Calculated properties

Compound, Space group, System, Theory, Result
Ti3Mo2Ru2, R-3m, (10-17) surface, r2SCAN, E_surf 2.73 J/m2
Hf2Zr5B4N4, R-3m, (0001) surface, r2SCAN, vacuum work function 4.74 eV
MgFeO2, P21/c, -, r2SCAN+U, G 97 GPa; E-modulus 244 GPa
LiBTeO5, P-1, -, a fit to the RPA's screening (on r2SCAN's bands), range-separation parameter 1.43 Å⁻¹